DFT results

tetragonal Ge2 Hg1 Mg1 P4 (space group #82), uniaxial strain ε = -1.2% along [001] by PBEsol+D3 (remark: doubtful) → me* 0.13 mₑ
triclinic Ag2 Al1 Ga1 S1 Te3 (space group #1) by r²SCAN → me* 0.14 mₑ
cubic Kr (space group #225), under an applied pressure of 6 GPa by rVV10 → me* 0.34 mₑ [experimental value: Kr (solid, Fm-3m) at ambient pressure: electron mass 0.5 m_e (from Wannier series of methyl iodide impurity, impurity absorption spectra)]
trigonal Pb2 S1 Se3 Zn2 (space group #156) by SOGGA11 → me* 0.33 mₑ
monoclinic C20H8S2 (space group #14) by rVV10 (remark: doubtful) → me* 7.76 mₑ
tetragonal CaTiO3 (space group #140), uniaxial strain ε = -1.5% along [001] by SCAN (remark: doubtful) → me* 0.80 mₑ
SrHfO3 (space group Cmcm), +2% uniaxial strain along [100] by GGA-PBEsol → me* 0.55 mₑ
triclinic Mg3 S5 Se1 Zn3 (space group #1), uniaxial strain ε = -1.2% along [100] by r²SCAN → me* 0.23 mₑ
trigonal Al5 As4 In1 P2 (space group #156) by GGA-PBEsol → me* 0.33 mₑ
triclinic Cl16 Ge3 Sn3 (space group #1), uniaxial ε_[100] = +4.5%, ε⊥ = 0 by HSE06 → me* 1.30 mₑ
rhombohedral H1 Nb1 S1 Se1 (space group #160), uniaxial strain ε = -4.5% along [11-20] by LDA (remark: doubtful) → me* 0.63 mₑ
orthorhombic Ca2 La1 Na1 Se4 (space group #65) by GGA-PBEsol → me* 0.45 mₑ
orthorhombic CH3SnNO (space group #62) by rVV10 → me* 1.25 mₑ
monoclinic O5 Ta2 (space group #12), -2.25% biaxial strain in (010), no Poisson relaxation by r²SCAN (remark: doubtful: it relaxed to a cell whose proportions differ from the given one's by over 8%) → me* 0.72 mₑ
K2MgCl2Br2 (space group I4/mmm) by SCAN → me* 0.38 mₑ
M'-LuTaO4 by mBJ → me* 2.59 mₑ
tetragonal Mg1 Pb4 S1 Se4 (space group #87), under an applied pressure of 1.5 GPa by HSE06 → me* 0.20 mₑ
Cs4CuAuAs2 (space group C2/m) by r²SCAN → me* 0.42 mₑ
monoclinic Cl4 Ge2 H2 (space group #14) by r²SCAN+rVV10 (remark: doubtful) → me* 1.91 mₑ
BeCdHgS3 (space group P3m1) by HSE06 → me* 0.18 mₑ
orthorhombic Cl1 Ga1 S1 (space group #38), -0.75% (001) biaxial strain by SCAN+rVV10 → me* 0.31 mₑ
monoclinic Mo3 S4 Se2 (space group #8), +1.5% (001) biaxial strain by OFR2 (remark: doubtful) → me* 0.68 mₑ
trigonal Cd1 Hg2 S4 Zn1 (space group #156) by HSE03 → me* 0.11 mₑ
monoclinic Se1 Sn1 (space group #11), uniaxial strain ε = -3% along [100] by SOGGA (remark: doubtful: the gap is so narrow that the bands may be inverted) → me* 0.20 mₑ
triclinic F1 O4 Rb1 Te1 (space group #2) by r²SCAN → me* 1.46 mₑ
CdGa2O4 spinel, under an applied pressure of 4 GPa by LDA → me* 0.20 mₑ
orthorhombic Ba3 O9 Ti2 Zr1 (space group #65), under an applied pressure of 6 GPa by r²SCAN → me* 0.66 mₑ
tetragonal Mg1 O3 Zr1 (space group #99) by r²SCAN+rVV10 → me* 0.45 mₑ
orthorhombic Be1 S1 Se2 Zn2 (space group #44) by GGA-PBEsol → me* 0.17 mₑ
CH4N2O (space group P21212), at 0.5 GPa by r²SCAN+D3(BJ) → me* 1.85 mₑ
anti-La2O3-type Mg3N2, -1.5% (11-20) biaxial strain by TM → me* 0.18 mₑ
SrZrO3 (space group Cmcm), +3.6% shear strain between [100] and [001] by r²SCAN → me* 0.62 mₑ